At the PBEsol on HSE06 geometries level, a cobalt dopant on a zirconium site in monoclinic zirconium oxide (No. 14) (charge -1, spin 2, about C1 symmetry, nucleus: O with 3 Zr at 2.12 to 2.25 Å and 1 Co at 2.30 Å, 2.3 Å from the atom with the most spin) shows a ¹⁷O isotropic hyperfine coupling constant of -7.92 MHz, a uniaxial hyperfine constant b of the oxygen-17 nucleus (A∥ = a + 2b) of -2.84 MHz, a ¹⁷O NQCC of -1.15 MHz and a spin-up minus spin-down electron count in the atom's Voronoi cell of 0.066 electrons. According to r2SCAN on HSE06 geometries, Au on Al's site in α-Al2O3 (R-3c) (charge 0, spin 1, about C3 symmetry, nucleus: O with 3 Al at 1.82 to 1.95 Å and 1 Au at 2.06 Å, 2.06 Å from the atom with the most spin, mean of 3 alike) (remark: in a test radical the isotropic part was over 25% off the all-electron value) has a ¹⁷O isotropic hyperfine coupling constant of -36.7 MHz and a uniaxial hyperfine constant b of the oxygen-17 nucleus (A∥ = a + 2b) of -14.5 MHz. At the PBEsol on HSE06 geometries level, a chromium dopant on a hafnium site in ordered Hf₀.₅Zr₀.₅O₂ (No. 7) (polar orthorhombic phase, Hf and Zr in alternate (001) planes, charge -2, spin 2, about C1 symmetry, nucleus: O with 1 Cr at 2.05 Å, 1 Hf at 2.07 Å and 1 Zr at 2.07 Å, 2.05 Å from the atom with the most spin) shows a ¹⁷O isotropic hyperfine coupling constant of 2.60 MHz, a uniaxial hyperfine constant b of the oxygen-17 nucleus (A∥ = a + 2b) of 0.65 MHz, a ¹⁷O NQCC of 1.58 MHz and a spin-up minus spin-down electron count in the atom's Voronoi cell of 0.032 electrons. At the DD-PBE0 on HSE06 geometries level, C on O's site next to interstitial Li in monoclinic HfO2 (P21/c) (charge 0, spin 1/2, on the O site with 4 Hf at a mean 2.20 Å, about C1 symmetry, nucleus: O with 4 Hf at 2.12 to 2.28 Å, 2.72 Å from the atom with the most spin) shows a ¹⁷O isotropic hyperfine coupling constant of -12.2 MHz, a uniaxial hyperfine constant b of the oxygen-17 nucleus (A∥ = a + 2b) of -3.95 MHz, a ¹⁷O NQCC of 0.71 MHz and a spin-up minus spin-down electron count in the atom's Voronoi cell of 0.025 electrons. At the PBEsol on HSE06 geometries level, a calcium dopant on a gallium site adjacent to an indium dopant on a gallium site in β-gallia (No. 12) (charge +1, spin 1, on the Ga site with 6 O at a mean 2.00 Å and the Ga site with 6 O at a mean 2.00 Å, about C1 symmetry, nucleus: O with 2 Ga at 1.90 to 2.07 Å and 1 Ca at 2.31 Å, 3.67 Å from the atom with the most spin) shows a ¹⁷O isotropic hyperfine coupling constant of -12.6 MHz, a uniaxial hyperfine constant b of the oxygen-17 nucleus (A∥ = a + 2b) of -39.6 MHz, a ¹⁷O NQCC of -7.39 MHz and a spin-up minus spin-down electron count in the atom's Voronoi cell of 0.541 electrons. According to HSE06 hybrid DFT, an aluminum dopant on a magnesium site adjacent to a magnesium-site vacancy in magnesia (charge 0, spin 1/2, about Cs symmetry, nucleus: O with 6 Mg at 2.08 to 2.14 Å, 2.94 Å from the atom with the most spin, mean of 2 alike) (remark: HSE06, which gave the structure, may spread the hole too far; its structure isn't quite that of the measured centre) has a ¹⁷O isotropic hyperfine coupling constant of -1.90 MHz, a uniaxial hyperfine constant b of the oxygen-17 nucleus (A∥ = a + 2b) of -4.58 MHz, a ¹⁷O NQCC of -0.61 MHz, a quadrupolar asymmetry parameter η_Q of 0.61, a spin-up minus spin-down electron count in the atom's Voronoi cell of 0.025 electrons and a local p-channel spin population (PAW-sphere projection) of 0.022 electrons. At the HSE06 hybrid DFT level, a silicon dopant on an yttrium site adjacent to an oxygen-site vacancy in bixbyite yttrium(III) oxide (charge 0, spin 1/2, on the Y site with 6 O at a mean 2.28 Å, about C1 symmetry, nucleus: O with 1 Si at 1.68 Å and 3 Y at 2.41 to 2.48 Å, 1.68 Å from the atom with the most spin) (remark: this charge is never the stable one) shows a ¹⁷O isotropic hyperfine coupling constant of -6.41 MHz, a uniaxial hyperfine constant b of the oxygen-17 nucleus (A∥ = a + 2b) of -7.34 MHz, a ¹⁷O NQCC of -2.51 MHz, a quadrupolar asymmetry parameter η_Q of 0.40, a spin-up minus spin-down electron count in the atom's Voronoi cell of 0.045 electrons and a l = 0 projected spin population in the atom's PAW sphere of 0.001 electrons. According to HSE06 hybrid DFT, an iridium dopant on a silicon site in α-quartz silicon dioxide (No. 154) (charge -2, spin 1/2, about C1 symmetry, nucleus: O with 1 Si at 1.58 Å and 1 Ir at 2.05 Å, part of the defect, 2.05 Å from the atom with the most spin) has a ¹⁷O isotropic hyperfine coupling constant of 1.09 MHz, a uniaxial hyperfine constant b of the oxygen-17 nucleus (A∥ = a + 2b) of 0.28 MHz, a spin-up minus spin-down electron count in the atom's Voronoi cell of -0.004 electrons and a local p-channel spin population (PAW-sphere projection) of -0.005 electrons. At the HSE06 hybrid DFT level, Mn on Ti's site in rutile TiO2 (P42/mnm) (charge -2, spin 5/2, about D2h symmetry, nucleus: O with 2 Ti at 1.86 to 1.87 Å and 1 Mn at 2.07 Å, 2.07 Å from the atom with the most spin, mean of 2 alike) shows a ¹⁷O isotropic hyperfine coupling constant of -7.28 MHz, a uniaxial hyperfine constant b of the oxygen-17 nucleus (A∥ = a + 2b) of -0.34 MHz, a ¹⁷O NQCC of -1.51 MHz, a quadrupolar asymmetry parameter η_Q of 0.71, a spin-up minus spin-down electron count in the atom's Voronoi cell of 0.024 electrons and a l = 0 projected spin population in the atom's PAW sphere of 0.003 electrons.